First-principles data

Sn(NMe2)4 adsorbed on a free monolayer of h-BN, not dissociated, surface concentration 0.74E14 cm-2; r²SCAN+rVV10; shortest nonbonded H···B distance between adsorbate H and surface B 2.65 angstrom; largest-magnitude change in C-H bond length on adsorption (signed) 0.012 angstrom; largest-magnitude change in Sn-N bond length on adsorption (signed) 0.010 angstrom